Computed values

titanium nitride (Ti4N5) (P-1), (0 0 1)-oriented surface
functional: DFT (r2SCAN)
surface energy γ: 1.3 J/m^2

CuHf2Si2PSe (P4/nmm)
functional: r2SCAN+rVV10
formation energy per atom: -0.9 eV atom⁻¹

thenardite (Na2SO4)
functional: hybrid DFT (HSE06)
calculated smallest valence-to-conduction band separation at the same k-point: 7.30 eV

Ta-V-Ni-Pt compound TaVNiPt5 (P4/mmm)
functional: DFT (r2SCAN)
shear modulus G: 111 GPa
modulus of elasticity in tension: 290 GPa

CsAg5Se3 (P42/mnm), interstitial H
functional: a hydrogen-like model (on r2SCAN's band mass)
remark: a hydrogen-like estimate
E_C − E_D: 0.00 eV
ionisation energy of the defect's deepest level with respect to the closer band edge: 0.00 eV

AlRbAs2S5 (P1), As-site Ge
functional: r2SCAN, against HSE06's band edges
energy of the defect's acceptor level (E_VBM = 0): 1.45 eV
ionisation energy of the defect's deepest level with respect to the closer band edge: 1.20 eV

Cr2O3 (R-3c), ion: Cu, by: interstitial, directions: 1
functional: a learned potential (on structures that it relaxed and DFT didn't)
ML-potential diffusion barrier for interstitial copper along the most favourable path: 2.99 eV

Pt6SnBi (Cmcm)
functional: DFT (r2SCAN)
bulk elastic modulus: 183 GPa

alpha-GaLiO2 (R-3m)
functional: DFT (r2SCAN)
formation energy per atom: -2.2 eV atom⁻¹

TiTe4 (P4/mcc)
functional: DFT (r2SCAN)
magnetic moment: 0.0 Bohr magnetons per atom

ordered Sn0.025Ge0.625Si0.35 (P-4), (1 1 1)-oriented surface
functional: DFT (r2SCAN)
surface energy γ: 1.2 J/m^2

CaC2-type BaC2
functional: PBE0
formation energy per atom: 0.0 eV atom⁻¹
observed: formation enthalpy = -17.7 kcal/mol, or -0.256 eV/atom (298 K)

barium yttrium fluoride (BaY2F8) (C2/m)
functional: DFT (r2SCAN)
self-trapping energy of the hole polaron: 1.98 eV
separation between the STH level and the top of the valence band: 4.59 eV

Rh-Al compound Rh3Al (I4/mmm), (1 1 1)-oriented surface
functional: DFT (r2SCAN)
work function: 4.6 eV

CsBa2La4Al3Ti2Ta2O22 (Cmcm)
functional: hybrid DFT (HSE06)
calculated smallest valence-to-conduction band separation at the same k-point: 3.45 eV

Nb3Au (P4/nmm)
functional: DFT (PBEsol)
bulk elastic modulus: 191 GPa

In3TiSe3S2 (P3)
functional: r2SCAN+rVV10
formation energy per atom: -0.9 eV atom⁻¹

Nb2O5 (C2/c)
functional: hybrid DFT (HSE06)
calculated band-gap energy: 3.8 eV
observed: Nb2O5 (U3O8 type): band gap = 3.3 eV

Ta6Nb3Tl3N4 (P63/mcm)
functional: DFT (PBEsol)
formation energy per atom: -0.7 eV atom⁻¹

rubidium vanadium nitride (RbVN2) (Pbca)
functional: r2SCAN+rVV10
formation energy per atom: -1.0 eV atom⁻¹

AgCu2TaTe4 (P-42m), (001) surface, slab: large
functional: the study of adsorption in HSE06 (starting from r2SCAN's structures)
adsorption energy E_ads of CO calculated with the HSE06 hybrid functional: -0.73 eV

Hf8FeBe7Cs2Te8 (P1)
functional: r2SCAN+rVV10
magnetic moment: 0.0 Bohr magnetons per atom

LiBSe2 (I-42d)
functional: hybrid DFT (HSE06)
calculated band-gap energy: 2.8 eV

AlSiS3 (P-1)
functional: optB86b-vdW
calculated band-gap energy: 2.5 eV

ordered Mg0.5Hg0.5S (I-42d), (1 1 0)-oriented surface
functional: DFT (r2SCAN)
VBM depth below vacuum: 6.3 eV

lead hafnium oxide (Pb7Hf3O20) (P2/c)
functional: hybrid DFT (HSE06)
calculated band-gap energy: 1.7 eV

cesium iridium gallium silicide (CsIr4Ga2Si2) (P4/mmm)
functional: DFT (r2SCAN)
formation energy per atom: -0.4 eV atom⁻¹

cesium tantalum selenide (CsTa3Se6) (P-62m)
functional: DFT (r2SCAN)
magnetic moment: 0.0 Bohr magnetons per atom

indium tungsten nitride (In14WN16) (Pmn2_1)
functional: hybrid DFT (HSE06)
calculated band-gap energy: 1.1 eV

MgBeAlSi2P5 (P1)
functional: hybrid DFT (HSE06)
calculated smallest valence-to-conduction band separation at the same k-point: 2.34 eV
density: 2.36 g cm⁻³
energy above the convex hull of competing phases: 43 meV atom⁻¹

barium silver ruthenium oxide (Ba2AgRuO6) (C2/m)
functional: DFT (r2SCAN)
magnetic moment: 0.0 Bohr magnetons per atom

Rb4W4O13 (Cmcm)
functional: DFT (r2SCAN)
bulk elastic modulus: 115 GPa